Relaxed structures from a DFT study of Mn on B's site at the B core of the 30° Shockley partial in BP (F-43m)

They can include metastable forms and reference structures, such as a clean host or a free molecule. Learned potentials proposed many of the starting structures, and made any amorphous part.

The defect in the dipole's cell (B287MnP288, charge +1, net moment 3 μB), relaxed in r2SCAN:
576
Lattice="17.1489 -15.7539 0.7958 16.2748 15.7539 -0.6512 0 0 12.8304" pbc="T T T"
P 9.999 7.544 -0.256
B 11.864 8.212 -0.18
B 22.994 8.182 -0.183
P 11.874 10.204 -0.18
P 13.768 4.912 -0.104
P 19.334 4.908 -0.069
B 15.622 5.564 -0.079
B 21.172 5.568 -0.104
P 15.604 7.529 -0.101
P 21.154 7.522 -0.124
B 17.458 8.178 -0.09
P 17.463 10.141 -0.077
B 13.755 10.826 -0.105
B 19.315 10.789 -0.088
P 13.799 12.796 -0.056
P 17.543 2.289 0
B 13.816 2.947 -0.044
B 19.378 2.947 -0.017
P 19.341 12.752 -0.043
B 15.681 13.441 -0.014
P 10.335 -0.368 0.15
P 15.791 -0.332 0.094
P 21.336 -0.323 0.107
B 12.127 0.315 0.08
B 17.623 0.325 0.08
B 23.157 0.354 0.089
B 10.366 -2.345 0.247
B 21.453 -2.287 0.233
P 23.408 -5.552 0.365
B 8.577 -5.029 0.385
B 25.278 -4.866 0.448
P 8.579 -3.117 0.378
P 25.265 -2.863 0.41
P 6.718 -5.634 0.474
B 4.906 -2.35 0.571
B 27.163 -2.191 0.674
P 4.961 -0.355 0.7
B 3.182 0.333 0.776
P 32.967 -0.328 0.902
B 31.152 0.354 0.928
P 3.369 2.31 0.953
B 5.267 2.951 1.03
P 5.306 4.921 1.101
P 27.167 -0.224 1.225
B 27.583 3.052 1.275
P 27.613 4.99 1.286
B 7.187 5.551 1.255
B 9.065 8.214 1.316
P 9.145 2.24 1.431
P 10.96 4.903 1.42
B 23.924 5.625 1.416
P 12.807 7.545 1.445
P 23.917 7.558 1.405
P 25.75 2.413 1.487
B 11.002 2.931 1.49
P 16.558 4.908 1.537
P 22.098 4.93 1.497
B 12.82 5.569 1.474
B 18.404 5.56 1.533
P 18.384 7.521 1.513
B 14.671 8.189 1.493
B 20.23 8.171 1.491
P 20.229 10.126 1.5
P 14.682 10.159 1.504
B 16.546 10.804 1.532
P 7.675 -0.543 1.6
P 14.762 2.289 1.587
P 20.307 2.297 1.596
B 16.605 2.945 1.59
B 22.129 2.971 1.551
P 16.587 12.769 1.581
B 18.447 13.424 1.584
B 16.837 -12.765 1.745
P 13.026 -0.342 1.718
P 18.559 -0.33 1.698
B 9.385 0.291 1.719
B 14.856 0.325 1.69
B 20.38 0.332 1.685
P 14.986 -13.422 1.756
P 16.874 -10.802 1.808
B 18.732 -10.152 1.825
B 15.035 -7.527 1.85
P 15.017 -5.568 1.84
B 16.861 -4.913 1.83
P 16.816 -2.951 1.787
B 13.111 -2.305 1.795
B 18.657 -2.295 1.788
P 24.011 -0.278 1.752
B 13.187 -10.133 1.865
P 13.19 -8.179 1.881
P 18.744 -8.186 1.851
B 20.605 -7.537 1.892
P 20.593 -5.567 1.878
B 11.318 -4.938 1.894
B 22.452 -4.906 1.936
P 11.287 -2.979 1.854
P 22.413 -2.936 1.88
B 24.261 -2.234 1.938
P 24.35 -8.211 2.028
B 9.494 -7.56 1.983
P 9.489 -5.619 1.984
B 7.648 -2.439 1.968
P 26.224 -5.547 2.086
B 5.798 -4.987 2.101
P 5.81 -3.041 2.128
B 25.663 0.551 2.136
B 28.101 -4.898 2.212
P 28.146 -2.915 2.264
B 6.028 0.293 2.276
B 30.046 -2.295 2.353
P 2.274 -0.343 2.359
B 0.463 0.336 2.394
P 30.225 -0.315 2.505
B 28.448 0.379 2.601
P 6.215 2.258 2.626
P 28.516 2.357 2.796
B 8.132 2.866 2.941
P 8.132 4.869 2.902
B 26.691 5.631 2.909
B 24.828 3.128 3.045
P 24.834 5.026 3.012
B 10.004 5.549 2.989
P 10.002 7.539 2.952
B 11.871 8.195 3.032
B 22.997 8.183 3.034
P 11.887 10.174 3.036
P 11.96 2.277 3.144
P 13.765 4.912 3.103
P 19.336 4.909 3.143
B 15.62 5.564 3.128
B 21.174 5.57 3.109
P 15.603 7.53 3.106
P 21.155 7.525 3.088
B 17.459 8.179 3.118
P 17.465 10.143 3.129
B 13.761 10.814 3.108
B 19.32 10.792 3.119
P 17.545 2.29 3.211
P 23.045 2.336 3.162
B 13.811 2.944 3.165
B 19.38 2.948 3.195
P 13.81 12.781 3.16
P 19.355 12.756 3.162
B 15.683 13.434 3.198
P 17.739 -13.435 3.333
P 15.802 -0.331 3.304
P 21.276 -0.32 3.326
B 12.069 0.315 3.31
B 17.631 0.326 3.293
B 23.052 0.354 3.294
B 19.608 -12.775 3.36
B 14.081 -12.75 3.386
P 14.106 -10.792 3.445
P 19.654 -10.81 3.428
B 15.954 -10.143 3.423
P 15.961 -8.182 3.448
P 17.796 -5.568 3.442
B 14.087 -4.917 3.444
P 14.047 -2.957 3.402
P 19.601 -2.952 3.416
B 15.88 -2.295 3.379
B 21.444 -2.284 3.442
P 10.234 -0.374 3.379
B 21.526 -10.167 3.489
P 21.543 -8.192 3.51
B 12.264 -7.532 3.498
B 17.812 -7.531 3.452
P 12.251 -5.579 3.487
B 19.647 -4.916 3.463
B 10.351 -2.33 3.46
P 10.423 -8.19 3.565
B 23.413 -7.54 3.599
P 23.414 -5.552 3.569
B 8.551 -4.962 3.601
B 25.287 -4.87 3.647
P 8.539 -3.001 3.595
P 25.295 -2.871 3.604
P 6.715 -5.624 3.689
B 4.937 -2.355 3.777
B 27.231 -2.255 3.872
P 5.08 -0.375 3.883
B 3.25 0.321 3.958
B 25.772 0.543 3.957
P 27.48 -0.284 4.138
P 32.956 -0.333 4.119
B 31.144 0.342 4.148
P 3.38 2.302 4.153
B 5.273 2.941 4.227
P 5.309 4.916 4.303
B 27.614 3.046 4.424
P 25.793 2.399 4.535
P 27.625 4.981 4.474
B 7.189 5.547 4.46
B 9.065 8.208 4.523
P 9.119 2.229 4.648
P 10.955 4.896 4.63
B 23.932 5.606 4.647
P 23.922 7.548 4.63
B 10.989 2.921 4.701
P 16.558 4.909 4.746
P 22.101 4.926 4.713
B 12.819 5.561 4.685
B 18.404 5.56 4.742
P 12.808 7.533 4.656
P 18.382 7.52 4.722
B 14.672 8.183 4.703
B 20.228 8.17 4.701
P 20.225 10.123 4.711
P 14.685 10.151 4.715
B 16.549 10.801 4.741
P 24.165 -0.273 4.819
P 14.764 2.291 4.794
P 20.311 2.295 4.813
B 16.606 2.946 4.799
B 22.135 2.968 4.768
P 16.591 12.767 4.789
B 18.451 13.423 4.789
P 13.042 -0.34 4.91
P 18.558 -0.33 4.925
B 14.865 0.326 4.889
B 20.379 0.331 4.915
P 14.977 -13.428 4.959
B 16.831 -12.766 4.952
P 16.87 -10.803 5.015
B 18.73 -10.151 5.033
P 15.017 -5.568 5.049
B 16.86 -4.913 5.038
P 16.815 -2.951 4.996
B 13.114 -2.304 4.999
B 18.656 -2.295 4.999
B 9.277 0.279 4.988
B 13.191 -10.131 5.066
P 13.192 -8.179 5.088
P 18.744 -8.185 5.059
B 15.035 -7.526 5.057
B 20.606 -7.535 5.099
P 20.598 -5.564 5.083
B 11.319 -4.938 5.097
B 22.461 -4.902 5.138
P 11.291 -2.98 5.055
P 22.432 -2.927 5.076
B 24.297 -2.232 5.119
P 24.35 -8.215 5.233
B 9.495 -7.56 5.182
P 9.489 -5.621 5.174
P 26.226 -5.555 5.291
B 5.792 -4.99 5.317
B 7.623 -2.433 5.266
B 28.109 -4.928 5.424
P 5.797 -3.048 5.356
P 28.155 -2.96 5.464
P 2.295 -0.344 5.549
B 5.917 0.311 5.548
B 30.047 -2.31 5.566
B 0.474 0.333 5.589
P 7.616 -0.54 5.666
P 30.205 -0.326 5.727
B 28.401 0.376 5.726
P 6.191 2.27 5.848
P 28.497 2.344 5.974
P 8.126 4.871 6.113
B 26.705 5.611 6.107
B 8.121 2.875 6.153
B 24.914 2.945 6.235
P 24.88 4.925 6.217
B 10.001 5.547 6.197
P 10 7.534 6.16
B 11.872 8.185 6.243
B 22.996 8.179 6.244
P 11.888 10.157 6.246
P 11.969 2.278 6.348
P 13.767 4.913 6.313
B 15.621 5.564 6.338
B 21.174 5.566 6.319
P 15.603 7.528 6.316
P 21.155 7.521 6.297
B 17.458 8.177 6.327
P 17.463 10.14 6.34
B 13.761 10.807 6.318
B 19.315 10.789 6.329
P 17.545 2.289 6.421
P 23.089 2.306 6.362
B 13.815 2.947 6.373
B 19.381 2.947 6.406
P 19.335 4.908 6.352
P 13.809 12.774 6.371
P 19.341 12.751 6.374
B 15.685 13.431 6.409
P 17.74 -13.437 6.535
P 15.792 -0.332 6.518
P 21.381 -0.325 6.509
B 12.126 0.315 6.497
B 17.625 0.325 6.508
B 23.232 0.353 6.456
B 14.07 -12.76 6.588
B 19.611 -12.779 6.562
P 14.102 -10.798 6.648
P 19.654 -10.813 6.632
B 15.952 -10.146 6.63
P 17.799 -5.567 6.648
P 14.043 -2.956 6.611
P 19.611 -2.949 6.618
B 15.877 -2.295 6.588
B 21.462 -2.289 6.64
P 10.334 -0.368 6.566
B 21.527 -10.172 6.694
P 15.96 -8.183 6.655
P 21.543 -8.195 6.715
B 12.263 -7.536 6.705
B 17.813 -7.531 6.659
P 12.246 -5.581 6.696
B 14.084 -4.918 6.653
B 19.652 -4.914 6.668
B 10.365 -2.345 6.664
P 10.421 -8.196 6.77
B 23.413 -7.545 6.804
P 23.412 -5.556 6.773
B 8.576 -5.029 6.804
P 8.578 -3.117 6.796
P 25.292 -2.874 6.803
P 6.719 -5.635 6.897
B 25.285 -4.876 6.85
B 4.905 -2.35 6.987
B 27.232 -2.283 7.044
P 4.961 -0.355 7.113
B 3.182 0.331 7.189
P 27.502 -0.314 7.256
P 32.966 -0.336 7.324
B 31.144 0.335 7.357
P 3.367 2.308 7.368
B 5.266 2.949 7.445
P 5.303 4.919 7.516
B 27.624 3.025 7.644
P 27.627 4.967 7.68
B 7.185 5.547 7.67
B 9.061 8.204 7.73
P 9.144 2.24 7.847
P 10.959 4.903 7.838
B 23.947 5.579 7.833
P 23.929 7.531 7.823
P 25.826 2.339 7.874
B 11.001 2.93 7.907
P 22.112 4.914 7.913
B 12.82 5.566 7.896
P 12.807 7.539 7.87
P 18.383 7.52 7.93
B 14.672 8.185 7.913
B 20.23 8.171 7.908
P 20.229 10.126 7.916
P 14.684 10.152 7.926
P 7.674 -0.543 8.015
P 14.761 2.289 8.005
P 20.329 2.291 8.013
B 16.605 2.945 8.007
B 22.158 2.953 7.966
P 16.557 4.908 7.954
B 18.404 5.56 7.95
B 16.547 10.801 7.95
P 16.59 12.766 8.001
B 18.448 13.424 8.001
P 13.024 -0.342 8.136
P 18.59 -0.331 8.117
P 24.134 -0.315 8.124
B 9.384 0.291 8.135
B 14.854 0.325 8.108
B 20.434 0.328 8.102
B 25.916 0.392 8.139
P 14.975 -13.433 8.162
B 16.83 -12.771 8.157
P 16.869 -10.807 8.221
B 18.729 -10.156 8.239
B 16.863 -4.913 8.244
P 16.821 -2.95 8.202
B 13.11 -2.306 8.211
B 18.666 -2.295 8.202
B 13.192 -10.139 8.274
P 13.192 -8.184 8.294
P 18.742 -8.189 8.265
B 15.035 -7.528 8.264
B 20.604 -7.541 8.305
P 15.019 -5.569 8.254
P 20.593 -5.571 8.29
B 11.318 -4.94 8.31
B 22.452 -4.916 8.344
P 11.287 -2.98 8.27
P 22.416 -2.947 8.28
B 24.27 -2.275 8.332
P 24.346 -8.218 8.442
B 9.498 -7.568 8.4
P 9.489 -5.625 8.401
B 7.648 -2.439 8.384
P 26.216 -5.563 8.498
B 5.797 -4.985 8.518
P 5.809 -3.04 8.544
B 28.102 -4.937 8.626
P 28.134 -2.976 8.649
B 6.028 0.294 8.691
B 30.037 -2.317 8.777
P 2.279 -0.343 8.773
B 0.47 0.334 8.807
B 28.452 0.37 8.895
P 30.228 -0.339 8.952
P 6.215 2.258 9.042
P 28.525 2.34 9.187
P 8.131 4.869 9.319
B 26.708 5.603 9.315
B 8.131 2.867 9.357
P 24.867 4.955 9.429
B 10.002 5.55 9.406
P 9.998 7.541 9.37
B 23.001 8.174 9.443
B 24.887 3.015 9.469
P 13.764 4.911 9.522
B 15.62 5.563 9.545
B 21.18 5.564 9.52
P 15.603 7.529 9.524
P 21.158 7.52 9.501
B 11.866 8.201 9.457
B 17.458 8.179 9.534
P 17.466 10.143 9.547
P 11.877 10.186 9.46
B 13.757 10.814 9.527
B 19.32 10.793 9.535
P 11.959 2.277 9.56
P 17.551 2.288 9.623
P 23.084 2.31 9.579
B 13.81 2.944 9.582
B 19.388 2.944 9.606
P 19.34 4.906 9.555
P 13.804 12.781 9.579
P 19.357 12.757 9.579
B 15.681 13.435 9.615
P 17.734 -13.437 9.747
P 15.807 -0.332 9.716
P 21.369 -0.325 9.739
B 12.066 0.314 9.725
B 17.641 0.324 9.702
B 23.204 0.347 9.718
B 14.085 -12.759 9.799
B 19.604 -12.776 9.775
P 19.65 -10.813 9.843
B 15.954 -10.146 9.837
P 14.048 -2.959 9.816
P 19.612 -2.949 9.829
B 15.882 -2.296 9.793
P 10.232 -0.374 9.795
P 14.106 -10.797 9.857
B 21.522 -10.172 9.904
P 15.961 -8.183 9.862
P 21.537 -8.199 9.925
B 12.266 -7.54 9.911
B 17.813 -7.531 9.866
P 12.251 -5.584 9.902
P 17.799 -5.567 9.856
B 14.088 -4.92 9.859
B 19.652 -4.915 9.877
B 10.35 -2.331 9.875
B 21.465 -2.289 9.853
P 26.89 -0.317 9.854
P 10.428 -8.208 9.977
B 23.404 -7.554 10.014
P 23.396 -5.575 9.982
B 8.552 -4.964 10.015
P 8.539 -3.002 10.009
P 25.227 -2.937 10.004
P 6.717 -5.629 10.1
B 25.256 -4.908 10.06
B 27.09 -2.272 10.133
B 4.938 -2.352 10.192
P 5.081 -0.374 10.299
B 3.252 0.322 10.372
P 32.97 -0.333 10.531
B 31.168 0.345 10.561
P 3.38 2.303 10.568
B 5.273 2.942 10.642
P 5.309 4.917 10.719
B 27.631 3.02 10.861
P 27.634 4.972 10.893
B 7.189 5.548 10.876
B 9.062 8.216 10.941
P 10.954 4.898 11.046
B 23.94 5.59 11.048
P 23.926 7.537 11.031
P 9.119 2.231 11.063
P 25.805 2.397 11.067
B 10.989 2.922 11.116
P 22.106 4.919 11.121
B 12.817 5.564 11.102
P 12.805 7.54 11.075
P 18.383 7.519 11.135
B 14.671 8.186 11.119
B 20.229 8.169 11.112
P 20.226 10.123 11.124
P 14.683 10.155 11.131
P 14.765 2.289 11.207
P 20.318 2.292 11.221
B 16.607 2.945 11.21
B 22.144 2.959 11.176
P 16.559 4.908 11.159
B 18.404 5.559 11.154
B 16.547 10.804 11.156
P 16.59 12.77 11.204
B 18.452 13.425 11.204
P 13.042 -0.341 11.322
P 18.572 -0.332 11.325
B 14.865 0.325 11.299
B 20.404 0.327 11.313
B 25.929 0.506 11.334
P 14.977 -13.426 11.377
B 16.829 -12.764 11.37
P 16.87 -10.802 11.431
B 18.73 -10.151 11.449
P 16.818 -2.951 11.409
B 13.114 -2.306 11.412
B 18.661 -2.296 11.41
P 24.168 -0.288 11.382
B 9.277 0.279 11.403
B 13.195 -10.136 11.483
P 13.193 -8.181 11.503
P 18.743 -8.185 11.475
B 15.036 -7.528 11.472
B 20.605 -7.537 11.515
P 15.018 -5.568 11.463
P 20.594 -5.566 11.501
B 11.32 -4.941 11.51
B 16.862 -4.913 11.453
P 11.291 -2.981 11.469
P 22.423 -2.934 11.5
B 9.498 -7.569 11.591
P 9.491 -5.626 11.586
B 22.456 -4.908 11.557
B 24.288 -2.252 11.557
P 24.347 -8.213 11.65
P 26.209 -5.543 11.709
B 5.792 -4.99 11.728
B 7.623 -2.433 11.681
B 28.074 -4.859 11.825
P 5.797 -3.048 11.769
P 28.093 -2.826 11.851
B 30.031 -2.274 11.964
P 2.299 -0.342 11.964
Mn 27.915 0.224 12.03
B 0.482 0.337 12.002
B 5.917 0.312 11.964
P 7.616 -0.539 12.081
P 30.214 -0.291 12.116
P 6.192 2.271 12.264
P 28.498 2.418 12.475
P 8.127 4.874 12.528
B 26.701 5.611 12.527
B 8.122 2.877 12.569
P 24.859 4.962 12.645
B 10.002 5.552 12.613
B 24.875 3.013 12.691
P 11.97 2.278 12.762
P 23.066 2.317 12.786
P 17.742 -13.434 12.951
B 14.079 -12.752 13.02
B 19.612 -12.777 12.978
P 19.655 -10.811 13.048
B 15.955 -10.143 13.048
P 14.043 -2.957 13.024
P 19.605 -2.95 13.037
B 15.877 -2.296 13.001
P 14.103 -10.789 13.071
B 21.528 -10.17 13.11
P 15.96 -8.181 13.072
P 21.542 -8.193 13.132
B 12.263 -7.536 13.12
B 17.813 -7.531 13.075
P 12.246 -5.581 13.11
P 17.797 -5.567 13.065
B 14.084 -4.918 13.067
B 19.649 -4.915 13.086
P 10.421 -8.194 13.184
B 23.412 -7.541 13.223
